{"compound": "cubic tantalum nitride", "space_group": "Fm-3m", "system": "free-standing [100] NW (diameter 0.61 nm), 12 atoms per repeat, as Ta6N6, 300 K, current along the wire", "method": "RPBE on rescaled r2SCAN geometries", "remark": "not checked against measurements; partly reconstructed from the ideal cut", "ballistic conductance [G₀]": 4.19, "area-normalized ballistic conductance [×10¹⁵ S/m²]": 1.10, "ballistic conductance per area normalized to the bulk value": 0.757, "fraction of bulk conductivity at the same constant scattering time": 0.647}